Simulation summary

At the ensemble Monte Carlo (on r²SCAN's valleys corrected by HSE06) level, MgCd3Te4 in Amm2 shows an electron ⟨v⟩ over the first 50 nm travelled at F = 100 kV/cm of 3.71 10⁷ cm/s and an electron drift velocity at 100 kV/cm of 0.68 10⁷ cm/s.
According to r²SCAN, KHfTe2 in R-3m has a G-modulus of 23 GPa and a Young's modulus E of 58 GPa.